When the band of the C-C stretch of CH3 bonded to C (mixed with the rock of CH3 bonded to C; skeletal bend at C bonded to three C and N; the highest in wavenumber of 3 such; 2 modes per cell) at the reacting site before the step O-H* + O-SiH2(NHtBu)* → (O)2SiH2* + tBuNH2 (earlier: SiH2(NHtBu)2 binds at O-H and loses NHtBu as tBuNH2) on amorphous InGaZnO4 with 6.9 OH per nm² (1.2 nm² cell) is calculated with GGA-PBEsol (remark: such values missed their lab check in r2SCAN+rVV10; one small patch, and a learned potential made the glass), the harmonic wavenumber (intensity-weighted mean) is 1226 cm-1.
We ran r2SCAN+rVV10 on the band of the Si-O stretch of OH bonded to Si (mixed with the bend of OH bonded to Si; antisymmetric Si-O stretch of OH bonded to Si; 5 modes per cell) at the reacting site before the step Si-O-H* + HfCl4 → Si-O-HfCl3* + HCl (earlier: SiCl4 binds at O-H and loses Cl as HCl, then H2O replaces the grafted group's Cl with OH, releasing HCl (three times)) on hydroxylated (101) face of α-cristobalite SiO2 with 4.9 OH nm⁻² present as single silanols (computational cell 1.6 nm² in area) (remark: such values missed their lab check in r2SCAN+rVV10) and found that its harmonic wavenumber (intensity-weighted mean) is 917 cm-1 and its harmonic wavenumber with D in place of H is 925 cm-1.
We ran GGA-PBEsol on the band of the O-H stretch of hydrogen-bonded OH bonded to two Hf (one mode per cell) at the reacting site before the step O-H* + O-Hf(OH)3* → (O)2Hf(OH)2* + H2O (earlier: HfCl4 binds at O-H and loses Cl as HCl, then H2O replaces the grafted group's Cl with OH, releasing HCl (three times)) on (-111) facet of monoclinic HfO2 hydroxylated to 2.3 terminal and 2.3 bridging OH sites per nm² (computational cell 1.3 nm² in area) (remark: such values missed their lab check in r2SCAN+rVV10) and found that its harmonic wavenumber is 2590 cm-1.
When N on O's site next to a vacancy of O in wurtzite ZnO (P63mc) (charge +1, Cs symmetry, local vibrational mode: the 3rd highest of 3 found about its light atoms, mostly of atoms other than the defect's N, in a phonon gap) is calculated with r²SCAN (remark: its lab check passed, but had no case like this), the harmonic wavenumber is 279 cm-1.
When a complex of a B dopant on a Ga site and a Ga vacancy in wurtzite GaN (charge -2, C1 symmetry, local vibrational mode: the 2nd highest of 5 found about its light atoms, in a phonon gap) is calculated with HSE06 at r2SCAN's lattice (remark: its lab check passed, but had no case like this; the defect has a further local mode, which wasn't calculated), the harmonic wavenumber is 478 cm-1.
We ran HSE06 at r2SCAN's lattice on a complex of a N dopant on an O site and an Al vacancy in rhombohedral LaAlO3 (R-3c, #167) (charge +2, C1 symmetry, local vibrational mode: the 3rd highest of 3 found about its light atoms) (remark: its lab check passed, but had no case like this) and found that its harmonic wavenumber is 858 cm-1.
When a complex of an Al dopant on an Y site and a Zr dopant on an Y site in C-type Y2O3 (charge +1, C1 symmetry, local vibrational mode: the highest of 2 found about its light atoms, mainly a stretch of O-Al) is calculated with RPBE at r2SCAN's lattice (remark: its lab check passed, but had no case like this; the structure may be metastable in r2SCAN), the harmonic wavenumber is 656 cm-1.
When the band of the rock of CH3 bonded to C (the 2nd highest in wavenumber of 5 such; 4 modes per cell) at the reacting site after the step Si-H* + Mo(NtBu)2(NMe2)2 → Si-Mo(NtBu)2(NMe2)* + HNMe2 on (2×1)-reconstructed Si(100) surface with each dimer atom capped by a single H (computational cell 1.2 nm² in area) is calculated with r2SCAN+rVV10 (remark: the product may have lower forms), the harmonic wavenumber (intensity-weighted mean) is 1039 cm-1 and the harmonic wavenumber with D in place of H is 827 cm-1.
We ran GGA-PBEsol on the band of the S-H stretch of weakly hydrogen-bonded SH bonded to Ge (one mode per cell) at the reacting site after the step S-H* + MoO2Cl2 → S-MoO2Cl* + HCl on SH/H-terminated Ge(100)-(2×1) (one of each per dimer, all SH on the same side of the dimer row) (computational cell 1.3 nm² in area) (remark: the product may have lower forms) and found that its harmonic wavenumber is 2485 cm-1.
We ran RPBE at r2SCAN's lattice on a complex of a Mg dopant on a B site and an interstitial H atom in zincblende BN (charge -2, Cs symmetry, local vibrational mode: the 3rd highest of 3, a bend or wag of H across its bond to B) and found that its harmonic wavenumber is 1740 cm-1.
We ran r2SCAN+rVV10 on the band of the bend of CH bonded to two C and two Mo (the 7th highest in wavenumber of 7 such; 3 modes per cell) at the reacting site before the step C5H5* + H* → CpH (earlier: CpH dissociates at a bond to H) on bare (110)-oriented Mo (computational cell 1.1 nm² in area) (remark: such values missed their lab check in r2SCAN+rVV10) and found that its harmonic wavenumber (intensity-weighted mean) is 770 cm-1 and its harmonic wavenumber with D in place of H is 613 cm-1.
When the band of the antisymmetric C-H stretch of CH3 bonded to N (the higher in wavenumber of 2 such; 3 modes per cell) at the reacting site after the step O-H* + Hf(NMe2)4 → O-Hf(NMe2)3* + HNMe2 on Si0.5Ge0.5(100), with OH on each dimer's Si and H on its Ge, on alternate sides of the row (1.2 nm² cell) is calculated with rev-vdW-DF2 (remark: one random arrangement of the alloy; the product may have lower forms), the harmonic wavenumber (intensity-weighted mean) is 2996 cm-1.